DFT results

Cu2InAlSe4 (space group #164), (11-20) slab, 3.9 Å thick film by PBE => electron affinity (EA) 3.81 eV
CrB-type strontium monosilicide, (001) slab, 10.1 Å thick film by PBE => average nearest-neighbor distance 2.833 Å, film thickness measured between the outermost atomic centers 8.670 Å, minimum atomic pair distance r_min 2.394 Å
Mg2Si (space group Fm-3m), Ag substituting for Mg, 1 in 32 by LDA (remark: doubtful: it includes the strain energy of another functional's geometry) => substitution energy E_sub 0.61 eV
lithium bismuthate (space group #148) by PBE (remark: doubtful) => average high-frequency dielectric constant 5.067, isotropically averaged refractive index n(λ → ∞) 2.251